Simulation summary

Task: estimate the HSE06 result for B1 PbSe(001) (15.4 Å thick film).
Answer: computed direct gap Eg,dir 1.098 eV
As measured, bulk PbSe (rocksalt, Fm-3m) has a smallest direct gap of 0.29 eV (300 K).

Q: What does LAK give for a 2D sheet of Sb₂Se₂Te (R3m, no. 160) (3 monolayers)?
A: The computed direct gap Eg,dir is 0.163 eV.

Q: What does GGA-PBE give for BiNbLi₂O₆ (R3̄, no. 148)?
A: The computed direct gap Eg,dir is 1.775 eV.

Task: estimate the GLLB-SC result for a (110)-cut slab of InAs (approx. thickness 9 Å, Sb instead of the outermost As).
Answer: computed direct gap Eg,dir 1.265 eV